First-principles data

Crystal  System  Theory  Remark  Result
amorphous indium gallium zinc oxide with an atomic ratio of In:Ga:Zn = 2:3:1  O atom (bonded to 3 In and 1 Ga at 1.85 to 2.31 Å), pristine, quenched model 1  r2SCAN with semicore states  such values missed their lab check; a learned potential made the glass  ¹⁷O C_Q 2.68 MHz
low-density amorphous InGaZnO4 (5.24 g/cm³)  O atom (bonded to 1 In, 2 Ga and 1 Zn; 3.54 Å from the defect) at interstitial H (charge -1; as H on metal; nearest metals Ga at 1.6 Å, In at 2.7 Å, Ga at 2.7 Å, Ga at 2.9 Å and Zn at 2.9 Å)  DFT (r2SCAN)  such values missed their lab check; a learned potential made the glass; usually not the lowest form at this charge  ¹⁷O C_Q -2.71 MHz; quadrupole asymmetry parameter η 0.27
a-GaZnO (Ga:Zn = 2:1)  O atom (bonded to 2 Ga and 1 Zn at 1.83 to 2.05 Å), pristine, quenched model 2  r2SCAN with semicore states  such values missed their lab check; a learned potential made the glass  ¹⁷O C_Q 4.83 MHz
amorphous indium gallium zinc oxide with an atomic ratio of In:Ga:Zn = 5:1:6  O atom (bonded to 2 In, 1 Ga and 1 Zn; 2.63 Å from the defect) at an O vacancy holding one H (charge -1; as H on metal; the missing O was bonded to 3 In; nearest metals In at 1.9 Å, In at 2.2 Å, In at 2.4 Å, In at 2.5 Å and Ga at 3.6 Å)  LAK on r2SCAN geometries  such values missed their lab check; a learned potential made the glass; it may ionize in a larger cell; metals trap two of the electrons, and in HSE06 such forms are almost never as stable as charge +1; includes a lasting rearrangement of the glass  ¹⁷O C_Q 1.73 MHz
amorphous indium gallium zinc oxide with an atomic ratio of In:Ga:Zn = 2:2:1  O atom (bonded to 1 In and 2 Ga; 3.63 Å from the defect) at interstitial H (charge -1; as H on metal; nearest metals Ga at 1.8 Å, Zn at 1.9 Å, In at 2.0 Å, Ga at 3.3 Å and Zn at 3.7 Å)  DFT (r2SCAN)  such values missed their lab check; a learned potential made the glass; usually not the lowest form at this charge  ¹⁷O C_Q 3.79 MHz; quadrupole asymmetry parameter η 0.55
amorphous Ga-Zn oxide (Ga:Zn = 1:5)  O atom (bonded to 3 Zn at 1.87 to 1.93 Å), defect-free, quenched sample 2  r2SCAN with semicore states  such values missed their lab check; a learned potential made the glass  ¹⁷O C_Q 3.07 MHz
amorphous indium gallium zinc oxide with an atomic ratio of In:Ga:Zn = 2:1:2  O atom (bonded to 2 In and 2 Zn; 2.94 Å from the defect) at an O vacancy holding one H (charge -1; as H on metal; the missing O was bonded to 3 In and 1 Ga; nearest metals Ga at 1.6 Å, In at 2.2 Å, In at 2.4 Å, In at 2.5 Å and Ga at 3.4 Å)  HSE06 on r2SCAN geometries  such values missed their lab check; a learned potential made the glass; the structure isn't a minimum in HSE06; it may ionize in a larger cell; metals trap two of the electrons, and in HSE06 such forms are almost never as stable as charge +1  ¹⁷O C_Q -1.91 MHz
amorphous indium gallium zinc oxide with an atomic ratio of In:Ga:Zn = 3:1:2  O atom (bonded to 1 In and 2 Zn; 1.86 Å from the defect) at interstitial H (charge -1; as a hydroxyl; nearest metals Zn at 2.4 Å, Zn at 2.4 Å, Zn at 2.6 Å, In at 2.6 Å and In at 2.7 Å)  HSE06 on r2SCAN geometries  such values missed their lab check; a learned potential made the glass; it may ionize in a larger cell; metals trap two of the electrons, and in HSE06 such forms are almost never as stable as charge +1  ¹⁷O C_Q 4.50 MHz
Ga2O3 in the amorphous state  O atom (bonded to 3 Ga at 1.85 to 1.88 Å), pristine, quenched model 2  HSE06 on r2SCAN geometries  such values missed their lab check; a learned potential made the glass  ¹⁷O C_Q 5.77 MHz
amorphous In-Ga-Zn oxide (In:Ga:Zn = 1:1:4)  O atom (bonded to 2 In and 2 Zn; 3.17 Å from the defect) at interstitial H (charge -1; as a hydroxyl; nearest metals Ga at 2.5 Å, In at 2.5 Å, In at 2.6 Å, In at 2.7 Å and Zn at 2.8 Å)  DFT (r2SCAN)  such values missed their lab check; a learned potential made the glass; it may ionize in a larger cell; metals trap two of the electrons, and in HSE06 such forms are almost never as stable as charge +1; includes a lasting rearrangement of the glass  ¹⁷O C_Q 2.86 MHz; quadrupole asymmetry parameter η 0.53
a-InGaO (In:Ga = 1:5)  O atom (bonded to 3 Ga; 2.95 Å from the defect) at interstitial H (charge -1; as H on metal; nearest metals Ga at 1.5 Å, Ga at 2.5 Å, In at 2.5 Å, Ga at 3.0 Å and Ga at 3.2 Å)  DFT (r2SCAN)  such values missed their lab check; a learned potential made the glass; usually not the lowest form at this charge; includes a lasting rearrangement of the glass  ¹⁷O C_Q 5.50 MHz; quadrupole asymmetry parameter η 0.16
amorphous In-Ga-Zn oxide (In:Ga:Zn = 3:1:1)  O atom (bonded to 3 In and 1 Ga at 1.88 to 2.42 Å), defect-free, quenched sample 1  DFT (r2SCAN)  such values missed their lab check; a learned potential made the glass  ¹⁷O C_Q 3.16 MHz; quadrupole asymmetry parameter η 0.84